Simulation summary

crystal; symmetry; case; functional; remark; result
prereaction complex for gas-phase formation of RuH(CH2CHCHCH2)Br(CO)2 from Ru(CH2CHCHCH2)(CO)2 and HBr by oxidative addition (OA); -; in the singlet electronic state; PBE0-D3(BJ)//ωB97X-D3(BJ); not checked against measurements; enthalpy minus the summed enthalpies of the isolated reactants, all at 298 K -49.6 kJ/mol
diamond cubic silicon; Fd-3m; interstitial Re, charge 0, spin 1/2, about D2 symmetry, nucleus: Si with 4 Si at 2.35 to 2.36 Å, 4.5 Å from the atom with the most spin, mean of 4 alike, the lower in axial coupling's size of 2 such; DD-PBE0 on HSE06 geometries; -; local spin population from Voronoi analysis 0.006 electrons
CH3CH(CH2)CH3 on the Al-terminated (10-11) surface of Ni2Al3; -; -; rev-vdW-DF2; -; "net Bader charge of the adsorbate -0.79 e; ΔΦ_ads at an area of 1.21 nm² per adsorbate -0.11 eV; upper end of the adsorbate's harmonic vibrational spectrum 2994 cm⁻¹"
OH-terminated α-cristobalite SiO2(101) bearing 4.9 single Si–OH groups per square nanometer; -; "O atom (in a molecule with no bond to the surface; bonded to C and Si; accepting an H bond from O; one of 3 alike) of intact adsorbed Si(nPr)(OMe)3, areal coverage of 0.61 per square nanometer"; HSE06 ΔSCF on r2SCAN+rVV10 geometries; not checked against measurements; core-level O 1s binding-energy shift (relative to O bonded to C and Si in gaseous Si(nPr)(OMe)3) 0.76 eV
amorphous oxide with a metal composition of In:Ga:Zn = 3:2:1; -; "O atom (bonded to 3 In and 1 Zn; 3.96 Å from the defect) at interstitial H (charge -1; as a hydroxyl; nearest metals Ga at 2.3 Å, Zn at 2.6 Å, In at 2.7 Å, Ga at 2.7 Å and Ga at 3.0 Å)"; LAK on r2SCAN geometries; "such values missed their lab check; a learned potential made the glass; it may ionize in a larger cell; metals trap two of the electrons, and in HSE06 such forms are almost never as stable as charge +1; the sign means little, as η is near 1"; nuclear quadrupole coupling constant C_Q of ¹⁷O 2.35 MHz
rutile titania; P42/mnm; interstitial H paired with Ga replacing Ti, charge -1, spin 1/2, about C1 symmetry, nucleus: Ti with 6 O at 1.86 to 2.05 Å, 2.88 Å from the atom with the most spin; r2SCAN on HSE06 geometries; "hardly checked against measurements for such a metal; the orbital term is left out, and may be large; in a test radical the isotropic part was over 25% off the all-electron value"; A_dip(⁴⁷Ti) (A∥ = A_iso + 2A_dip) -1.44 MHz
reaction H2* → 2 H* on Ru/Si-terminated CsCl-type RuSi(110) precovered with 8.2 Cl per nm²; -; slab cell with a surface area of 0.97 nm²; RPBE//rev-vdW-DF2; "the layer has a lower arrangement that the search missed; the surface itself rearranges; the search may have missed a lower arrangement of the layer"; "transition-state energy relative to the gas-phase reactant 0.83 eV; coverage-induced shift of the transition-state energy from its clean-surface value, both relative to the gas phase 0.86 eV"
P-4m2 GaAlAs2 doped with 1.4×10²¹ cm⁻³ Zn (12.5% of the Ga sites); -; ordered alloy, periodically repeated neutral dopants, lattice constants fixed at the undoped r2SCAN values, no SOC; TASK on r2SCAN geometries; the same calculation in HSE06 missed its lab check; "optical (conductivity) effective mass of holes in the c direction (undoped host, RBA, same carrier density) 0.503 m0; m_opt,⊥c of the pristine host under rigid-band hole doping to the same carrier concentration 0.503 m0"
hydroxylated bixbyite In2O3(111), with 3.4 bridging OH per nm²; -; "O atom (in C2H6InO3; bonded to H and O; donating an H bond to O) of the adsorbed product of the step O-InMe2* + O3 → O-InMe(CH2-OOOH)* (earlier: InMe3 binds at O-H and loses Me as CH4), coverage 0.56 per nm²"; r2SCAN ΔSCF on r2SCAN+rVV10 geometries; "its lab check passed, but had no case like this; the product may have lower forms"; initial-state contribution to the O 1s core-level shift relative to the substrate peak 3.07 eV
a single Zn adatom at a close-packed step of Ag(100); -; -; RPBE; the same calculation in r2SCAN+rVV10 missed its lab check on metal adatoms; adsorption energy at the step foot, relative to the free atom (negative = bound) -0.725 eV
amorphous In-Zn oxide (In:Zn = 5:1); -; "O atom (bonded to 3 In and 1 Zn; 3.27 Å from the defect) at interstitial H (charge +1; as a hydroxyl; nearest metals In at 2.5 Å, In at 2.6 Å, In at 2.7 Å, In at 2.8 Å and In at 3.2 Å)"; LAK on r2SCAN geometries; "such values missed their lab check; a learned potential made the glass"; nuclear quadrupole coupling constant C_Q of ¹⁷O 1.30 MHz
a-SiO2/a-InGaZnO4 stack (model 2); -; "Si atom (bonded to 3 O at 1.59 to 1.64 Å and 1 F at 1.62 Å; bonded to the added F; 0.5 Å into the amorphous SiO2 from the interface) at an O vacancy with added H and F (charge +2; 0.9 Å into the amorphous InGaZnO4 from the interface) in a stack"; HSE06 ΔSCF; "atoms' shifts narrowly missed their lab check; one small model of the interface; the frozen core made Si's shifts 12% too large in test molecules"; ΔEB(Si 2p) referenced to the average line position inside the a-SiO2 layer without the defect 1.51 eV
bilayer of GaSe-type GaInSe2 (Se-In-Ga-Se from the bottom) on SnSe2 sliding from AbC AccA to AbC BaaB stacking; -; sites labeled bottom to top, uppercase for anions and lowercase for cations, strained to the same lattice parameter; r2SCAN+rVV10; not checked against measurements; "interlayer binding energy (in AbC AccA stacking) 15.55 meV/Å²; E_barrier for interlayer sliding out of AbC AccA stacking 19.73 meV per unit cell; sliding barrier per area out of AbC AccA stacking 1.542 meV Å⁻²; energy barrier to sliding out of AbC BaaB stacking 11.09 meV per unit cell"
originally bare ZrN(100) in which 7.2 N per nm² were replaced by 3 F apiece; -; reaction N(surface) + 3/2 F2(g) → 3 F(surface) + 1/2 N2(g), 0.84 nm² slab cell; r2SCAN+rVV10; "not checked against measurements; a rebuilt layer, which a real surface needn't reach"; mean energy change of the reaction on going from zero to this coverage -11.56 eV
InSb (F-43m) with Ge on 3.12% of the Sb sites (4.5×10²⁰ cm⁻³); -; periodic array of neutral dopants, at the undoped r2SCAN+rVV10 lattice; r²SCAN; not checked against measurements; "⟨Δa/a⟩ expected on full cell relaxation -0.219 %; dopant lattice expansion coefficient β = (Δa/a)/N -4.86 Å3; calculated band gap change due to dopant-induced lattice strain alone 0.040 eV"
N dangling bond backed by two Si and one Ga, with the N replaced by O, near the Si3N4/polar Al0.25Ga0.75N interfaces; -; 1.4 Å on the a-Si3N4 side of interface 1, Al0.25Ga0.75N(0001) metal face; TASK; "one site in one model; one charge is only metastable; the glass itself may hold the carrier; the defect moves or rebonds away from this site; the carrier is trapped on other atoms nearby; the same calculation in HSE06 missed its lab check"; thermodynamic charge-state transition energy (+1/0) from the valence band top of Al0.25Ga0.75N 0.55 eV